Formula & Symmetry & System & Theory & Computed band gap E$_g$ [eV] \\
\hline
In2Al2PAs3 & P3m1 & - & PBEsol & 0.50 \\
CrMn$_2$I$_6$ & C2/m & (001)-plane biaxial strain: -0.5% & r2SCAN+rVV10 & 0.38 \\